Computed values

crystal & space group & functional & remark & ΔE_mix vs. Fm-3m Tl2AgTiF6 and Fm-3m Cs2AgTiF6 [meV/atom] \\
\hline
CsTlAgTiF6 & F-43m & PBE & doubtful: the cell and its end members may not have kept one structure & 6.361 \\